Calculated properties

borophosphosilicate glass with three B and two P to 14 Si (modelled as Si28B6P4O75), reaction P=O + H2O → P(OH)-OH of one molecule with one P=O bond, at one 1.46 Å bond picked for a low product, with the attacked P bonded to 4 O, and the double bond's O to 1 P, at the transition state; r²SCAN+rVV10 (remark: the glass is a bond-switching model); QTAIM charge of the attacked P center: 3.75 e; Bader charge on the O atom of the double bond: -1.44 e; Bader charge on the O atom of the molecule: -1.32 e; Bader charge on the transferred H atom: 0.63 e